r2SCAN with a full core hole gives an O atom (neighbours Ga at 1.90 Å (which has 5 O), Zn at 1.93 Å (4 O), Zn at 1.97 Å (5 O), In at 2.64 Å (5 O); 2.66 Å from the defect) at an O vacancy (charge +2; the missing O was bonded to 2 In, 1 Ga and 1 Zn; nearest metals In at 2.4 Å, In at 2.5 Å, Ga at 2.6 Å, Zn at 2.9 Å and Zn at 3.0 Å) in non-crystalline In–Ga–Zn oxide with [In]:[Ga]:[Zn] = 3:2:1 (1 eV line broadening, absolute energy scale set by the measured peak of ZnO) (remark: such values missed their lab check; a learned potential made the glass) an onset of the O K-edge absorption (where the cross-section reaches 0.25 Mb) of 532.04 eV, a centroid of the O K-edge absorption (over 528 to 548 eV) of 538.69 eV, a peak energy of the O K-edge absorption (1st of 3 peaks) of 534.7 eV, a peak energy of the O K-edge absorption (2nd of 3 peaks) of 538.3 eV and a peak energy of the O K-edge absorption (3rd of 3 peaks) of 540.4 eV.
LAK with a full core hole on r2SCAN geometries gives an O atom (neighbours Ga at 1.79 Å (which has 4 O), In at 2.11 Å (5 O), In at 2.12 Å (6 O)) in a-In-Ga-O (cation ratio In:Ga = 1:1) (defect-free, melt-quenched sample 5, broadened by 1 eV, energy scale aligned to the experimental peak of ZnO) (remark: such values missed their lab check; a learned potential made the glass) an onset of the O K-edge absorption (where the cross-section reaches 0.25 Mb) of 531.90 eV, a centroid of the O K-edge absorption (over 528 to 548 eV) of 538.43 eV, a peak energy of the O K-edge absorption (1st of 4 peaks) of 533.6 eV, a peak energy of the O K-edge absorption (2nd of 4 peaks) of 536.8 eV, a peak energy of the O K-edge absorption (3rd of 4 peaks) of 538.5 eV and a peak energy of the O K-edge absorption (4th of 4 peaks) of 541.4 eV.
LAK with a full core hole on r2SCAN geometries predicts that an O atom (neighbours Ga at 1.82 Å (which has 4 O), Ga at 1.88 Å (4 O), Zn at 1.99 Å (4 O)) in a-Ga-Zn-O (cation ratio Ga:Zn = 2:1) (defect-free, melt-quenched sample 6, broadened by 1 eV, energy scale aligned to the experimental peak of ZnO) (remark: such values missed their lab check; a learned potential made the glass) has an onset of the O K-edge absorption (where the cross-section reaches 0.25 Mb) of 532.31 eV, a centroid of the O K-edge absorption (over 528 to 548 eV) of 539.29 eV, a peak energy of the O K-edge absorption (1st of 3 peaks) of 533.6 eV, a peak energy of the O K-edge absorption (2nd of 3 peaks) of 539.8 eV and a peak energy of the O K-edge absorption (3rd of 3 peaks) of 542.3 eV.
r2SCAN with half a core hole predicts that an O atom (neighbours Zn at 2.08 Å (which has 5 O), In at 2.10 Å (6 O), In at 2.14 Å (6 O), In at 2.30 Å (6 O)) in non-crystalline In–Ga–Zn oxide with [In]:[Ga]:[Zn] = 4:1:1 (defect-free, melt-quenched sample 5, broadened by 1 eV, energy scale aligned to the experimental peak of ZnO) (remark: such values missed their lab check; a learned potential made the glass) has an onset of the O K-edge absorption (where the cross-section reaches 0.25 Mb) of 531.57 eV, a centroid of the O K-edge absorption (over 528 to 548 eV) of 538.38 eV, a peak energy of the O K-edge absorption (1st of 2 peaks) of 533.8 eV and a peak energy of the O K-edge absorption (2nd of 2 peaks) of 538.7 eV.
LAK with a full core hole on r2SCAN geometries predicts that an O atom (of a hydroxyl; neighbours Ga at 1.96 Å (which has 5 O), Ga at 1.97 Å (5 O); H at 1.005 Å; 1.01 Å from the defect) at interstitial H (charge +1; as a hydroxyl; nearest metals Ga at 2.3 Å, Ga at 2.4 Å, Ga at 2.5 Å, Ga at 2.6 Å and Ga at 3.4 Å) in a-Ga-Zn-O (cation ratio Ga:Zn = 5:1) (1 eV line broadening, absolute energy scale set by the measured peak of ZnO) (remark: such values missed their lab check; a learned potential made the glass; includes a lasting rearrangement of the glass) has an onset of the O K-edge absorption (where the cross-section reaches 0.25 Mb) of 533.67 eV, a centroid of the O K-edge absorption (over 528 to 548 eV) of 539.85 eV, a peak energy of the O K-edge absorption (1st of 4 peaks) of 535.3 eV, a peak energy of the O K-edge absorption (2nd of 4 peaks) of 537.2 eV, a peak energy of the O K-edge absorption (3rd of 4 peaks) of 539.6 eV and a peak energy of the O K-edge absorption (4th of 4 peaks) of 543.2 eV.
r2SCAN with half a core hole gives an O atom (neighbours Ga at 1.89 Å (which has 5 O), Zn at 1.97 Å (4 O), In at 2.04 Å (5 O)) in amorphous InGaZnO4 of low density (4.75 g/cm³) (defect-free, quenched sample 7, 1 eV broadening, energy scale calibrated to ZnO's measured peak) (remark: such values missed their lab check; a learned potential made the glass) an onset of the O K-edge absorption (where the cross-section reaches 0.25 Mb) of 531.85 eV, a centroid of the O K-edge absorption (over 528 to 548 eV) of 539.28 eV, a peak energy of the O K-edge absorption (1st of 3 peaks) of 535.1 eV, a peak energy of the O K-edge absorption (2nd of 3 peaks) of 539.5 eV and a peak energy of the O K-edge absorption (3rd of 3 peaks) of 544.5 eV.
LAK with a full core hole on r2SCAN geometries predicts that an O atom (neighbours In at 2.09 Å (which has 5 O), In at 2.22 Å (6 O), In at 2.24 Å (6 O), In at 2.25 Å (6 O)) in non-crystalline In–Ga–Zn oxide with [In]:[Ga]:[Zn] = 10:1:1 (defect-free, melt-quenched sample 5, broadened by 1 eV, energy scale aligned to the experimental peak of ZnO) (remark: such values missed their lab check; a learned potential made the glass) has an onset of the O K-edge absorption (where the cross-section reaches 0.25 Mb) of 531.67 eV, a centroid of the O K-edge absorption (over 528 to 548 eV) of 538.13 eV, a peak energy of the O K-edge absorption (1st of 2 peaks) of 533.6 eV and a peak energy of the O K-edge absorption (2nd of 2 peaks) of 538.6 eV.
r2SCAN with a full core hole predicts that an O atom (of a hydroxyl; neighbours Ga at 1.87 Å (which has 4 O), Zn at 2.02 Å (4 O); H at 0.970 Å; 0.97 Å from the defect) at interstitial H (charge +1; as a hydroxyl; nearest metals Ga at 2.5 Å, Zn at 2.5 Å, Zn at 2.6 Å, In at 2.8 Å and Ga at 3.0 Å) in non-crystalline In–Ga–Zn oxide with [In]:[Ga]:[Zn] = 1:2:1 (1 eV line broadening, absolute energy scale set by the measured peak of ZnO) (remark: such values missed their lab check; a learned potential made the glass) has an onset of the O K-edge absorption (where the cross-section reaches 0.25 Mb) of 533.74 eV, a centroid of the O K-edge absorption (over 528 to 548 eV) of 539.53 eV, a peak energy of the O K-edge absorption (1st of 2 peaks) of 536.2 eV and a peak energy of the O K-edge absorption (2nd of 2 peaks) of 539.0 eV.